When the Ga-Nb pair (Ga_Zr–Nb_Zr) in m-ZrO2 (charge +1, spin 1/2, about C1 symmetry, nucleus: Zr with 7 O at 2.04 to 2.27 Å, 2.27 Å from the atom with the most spin) is calculated with r2SCAN on HSE06 geometries (remark: a lower, rearranged state exists; the isotropic part is numerically unsure by about 3 MHz; the isotropic part lacks core polarization; in a test radical the isotropic part was over 25% off the all-electron value), the ⁹¹Zr Fermi contact term A_iso is 9.36 MHz.